DFT results

We ran r2SCAN meta-GGA on 4H-SiC (P63mc) with Sn on 0.781% of the C sites (3.8×10²⁰ cm⁻³) (periodic array of neutral dopants, site beside 4 Si (hexagonal), at the undoped r2SCAN lattice, site symmetry 3m, no spin-orbit coupling) (remark: not checked against measurements; another form is close in energy, and other methods may prefer it) and found that its energy shift upon doping of the lowest component of the split valence band maximum is -0.056 eV, its spectral weight of the lowest VBM-derived level is 86 %, its doping-induced shift of the second-lowest sublevel of the split valence band edge is 0.960 eV and its share of the valence-band-edge spectral weight in the second-lowest split level is 8 %.

When a Co-on-Si substitution (CoSi) in 4H-CSi (4H polytype, charge -2, spin 3/2, on the hexagonal site of Si, about C3v symmetry, nucleus: C with 3 Si at 1.82 Å and 1 Co at 2.03 Å, 2.03 Å from the atom with the most spin) is calculated with HSE06 hybrid DFT, the carbon-13 contact hyperfine coupling is 0.61 MHz, the b(¹³C) (where A∥ = a + 2b) is 1.68 MHz, the spin density integrated over the atom's Voronoi cell is 0.038 electrons and the integrated p spin density inside the atomic PAW sphere is 0.006 electrons.